Simulation summary

Q: What does RPBE give for Ag grain-boundary diffusion in the (11$\bar{2}$2)[1$\bar{1}$00] symmetric tilt GB of HCP Ru (remark: the same calculation in r2SCAN missed its lab check)?
A: The energy of the substitutional Ag above the most stable state of Ag there is 0.00 eV and the energy of the pair of substitutional Ag and a vacancy on Ru sites above the most stable state of Ag there is 1.73 eV.